DFT results

formula  space group  functional  result
h-MgO  #194  a search for surface states (r2SCAN)  calculated semilocal surface band gap 3.92 eV
KCuCO3  #64  r²SCAN  energy of formation -1.47 eV/atom